Simulation summary

At the r2SCAN+rVV10 level, Cs1 Fe1 S2 (Immm, #71) shows an average on-site harmonic force constant for cesium of 27 N/m, an average on-site harmonic force constant for iron of 206 N/m and an average on-site harmonic force constant for sulfur of 120 N/m.

According to HSE, holes in B4 La5 N9 (Pbcm, #57) has an absolute Seebeck coefficient S(T = 600 K) at doping level N = 1e+18 cm⁻³ of 672 μV K⁻¹, an absolute Seebeck coefficient S(T = 600 K) at doping level N = 1e+19 cm⁻³ of 474 μV K⁻¹, an absolute Seebeck coefficient S(T = 600 K) at doping level N = 1e+20 cm⁻³ of 278 μV K⁻¹ and an absolute Seebeck coefficient S(T = 600 K) at doping level N = 1e+21 cm⁻³ of 92 μV K⁻¹.

According to r2SCAN+rVV10, F5 Ge1 Sb1 (P1, #1) has an average phonon frequency of the Ge atoms of 171 cm^-1, an average phonon frequency of the Sb atoms of 149 cm^-1 and an average phonon frequency of the F atoms of 258 cm^-1.

At the r2SCAN+U and HSE06 level, NdFeO3 perovskite shows an ε_s of 24.5.

According to r2SCAN + spin-orbit coupling, Fe1 Ge1 Mn1 Ta1 (F-43m, #216) (remark: The undoped crystal's own electrons and holes change the coefficient by 10 μV/K or more up to 10¹⁸ per cm³ at 600 K and up to 10¹⁹ at 900 K, and the second set's often at heavier doping and lower temperature too. Those values hang on the gap, and on giving electrons and holes the same relaxation time. HSE06 gives these bands a gap of 1.21 eV) has an intrinsic conductivity normalised by the relaxation time τ at 300 K of 7.1e-05 ×10¹⁸ per Ω m s, an intrinsic conductivity normalised by the relaxation time τ at 600 K of 0.043 ×10¹⁸ per Ω m s and an intrinsic conductivity normalised by the relaxation time τ at 900 K of 0.56 ×10¹⁸ per Ω m s.

According to r²SCAN, RbClO3 (R3m) has an average on-site harmonic force constant for rubidium of 30 N/m, an average on-site harmonic force constant for chlorine of 802 N/m and an average on-site harmonic force constant for oxygen of 266 N/m.

At the r2SCAN+rVV10 level, Ba1 P1 (Pbca, #61) (at 300 kelvin) shows a lattice thermal conductivity (κ_l) along [100] of 3.0 W/m-K, a b-axis lattice thermal conductivity of 2.6 W/m-K and a lattice thermal conductivity κ_l in the c direction of 1.5 W/m-K.

At the HSE06 + spin-orbit coupling level, electron carriers in baylissite (K2Mg(CO3)2·4H2O) shows an absolute Seebeck coefficient S(T = 900 K) at doping level N = 1e+18 cm⁻³ of -569 μV K⁻¹, an absolute Seebeck coefficient S(T = 900 K) at doping level N = 1e+19 cm⁻³ of -371 μV K⁻¹ and an absolute Seebeck coefficient S(T = 900 K) at doping level N = 1e+20 cm⁻³ of -183 μV K⁻¹.

According to r2SCAN+rVV10 and PBEsol+U, Fe2 Rb1 Te3 (Cmcm, #63) has a highest polar LO phonon frequency of 255 cm^-1.

At the HSE06 + spin-orbit coupling level, electron carriers in Ga1 I1 Y1 (P-3m1, #164) shows an absolute Seebeck coefficient S(T = 900 K) at doping level N = 1e+18 cm⁻³ of -86 μV K⁻¹, an absolute Seebeck coefficient S(T = 900 K) at doping level N = 1e+19 cm⁻³ of -86 μV K⁻¹, an absolute Seebeck coefficient S(T = 900 K) at doping level N = 1e+20 cm⁻³ of -89 μV K⁻¹ and an absolute Seebeck coefficient S(T = 900 K) at doping level N = 1e+21 cm⁻³ of -69 μV K⁻¹.

According to r²SCAN, Cu1 Ir1 S2 (R-3m, #166) (remark: has imaginary modes; without LO-TO splitting) has a highest optical phonon frequency at Γ of 448 cm^-1.

At the HSE06 + spin-orbit coupling level, holes in HgZnSeS (R3m) shows an absolute Seebeck coefficient S(T = 900 K) at doping level N = 1e+18 cm⁻³ of 688 μV K⁻¹, an absolute Seebeck coefficient S(T = 900 K) at doping level N = 1e+19 cm⁻³ of 492 μV K⁻¹, an absolute Seebeck coefficient S(T = 900 K) at doping level N = 1e+20 cm⁻³ of 300 μV K⁻¹ and an absolute Seebeck coefficient S(T = 900 K) at doping level N = 1e+21 cm⁻³ of 137 μV K⁻¹.

According to r²SCAN, La1 Ni1 P1 (P63/mmc, #194) has an average on-site harmonic force constant for lanthanum of 101 N/m, an average on-site harmonic force constant for nickel of 88 N/m and an average on-site harmonic force constant for phosphorus of 127 N/m.

According to r²SCAN, Cu2InAlSe2S2 (P1) has a highest lattice vibrational frequency of 442 cm^-1, a highest long-wavelength LO phonon frequency ω_LO of 442 cm^-1, an average phonon frequency ⟨ω⟩ of 190 cm^-1, a Debye temperature θ_D from the average phonon frequency of 364 K, a largest phonon DOS gap of 30 cm^-1 and an energy of zero-point lattice vibrations of 35.3 meV per atom.

According to r2SCAN + spin-orbit coupling, holes in α-KNO3 (remark: The holes are so heavy that they may hop rather than move in bands, which the calculation assumes) has an absolute Seebeck coefficient S(T = 900 K) at doping level N = 1e+18 cm⁻³ of 846 μV K⁻¹, an absolute Seebeck coefficient S(T = 900 K) at doping level N = 1e+19 cm⁻³ of 647 μV K⁻¹, an absolute Seebeck coefficient S(T = 900 K) at doping level N = 1e+20 cm⁻³ of 449 μV K⁻¹ and an absolute Seebeck coefficient S(T = 900 K) at doping level N = 1e+21 cm⁻³ of 249 μV K⁻¹.

At the r²SCAN level, Al3 N1 O3 (Pnma, #62) (at 600 kelvin) shows a lattice thermal conductivity (κ_l) along [100] of 18 W/m-K, a b-axis lattice thermal conductivity of 17 W/m-K and a lattice thermal conductivity κ_l in the c direction of 17 W/m-K.

According to r²SCAN, Dy1 Zn2 (Imma, #74) has a resistivity at 300 K with current parallel to a of 26 uOhm cm, a b-axis resistivity at 300 K of 39 uOhm cm and an electrical resistivity along the c axis at 300 K of 38 uOhm cm.

At the r²SCAN level, La3 O12 Sc4 Y1 (Pm, #6) (at 600 kelvin) shows a lattice thermal conductivity (κ_l) along [100] of 2.2 W/m-K, a b-axis lattice thermal conductivity of 2.2 W/m-K and a lattice thermal conductivity κ_l in the c direction of 2.0 W/m-K.

At the r²SCAN level, NiB (Pnma) shows a one-dimensional rms displacement of Ni atoms at 298 K of 0.065 Å and a one-dimensional rms displacement of B atoms at 298 K of 0.067 Å.

At the r2SCAN+U level, SrZnNi(PO4)2 (P-1) (at 600 K) shows a lattice thermal conductivity (κ_l) along [100] of 1.8 W/m-K, a b-axis lattice thermal conductivity of 1.5 W/m-K and a lattice thermal conductivity κ_l in the c direction of 1.5 W/m-K.

At the r²SCAN level, Co1 Nb4 Si1 (P4/mcc, #124) shows a room-temperature resistivity of 100.0 uOhm cm.

At the HSE level, electron carriers in Ag1 Er1 Si1 (P-62m, #189) shows a (S²σ/τ)_max at T = 300 K of 2.3 ×10¹⁰ W/(m K² s), a (S²σ/τ)_max at T = 600 K of 6.2 ×10¹⁰ W/(m K² s) and a (S²σ/τ)_max at T = 900 K of 9.9 ×10¹⁰ W/(m K² s).

At the r²SCAN level, trirutile Li2GeF6 shows a convex hull distance ΔE_hull of 0.0 meV per atom, an E_coh of 4.34 eV per atom and a mass per unit volume of 3.66 g/cm3.

According to HSE06 + spin-orbit coupling, Se5 Sn1 (C2/m, #12) has an intrinsic Seebeck coefficient along the direction of highest electrical conductivity at 600 K of 45 μV K⁻¹, an intrinsic Seebeck coefficient along the direction of highest electrical conductivity at 900 K of -52 μV K⁻¹, a 600 K undoped thermopower along the axis of second-highest σ of -526 μV K⁻¹, a 900 K undoped thermopower along the axis of second-highest σ of -403 μV K⁻¹, an intrinsic Seebeck coefficient along the least conductive principal axis at 600 K of -127 μV K⁻¹ and an intrinsic Seebeck coefficient along the least conductive principal axis at 900 K of -68 μV K⁻¹.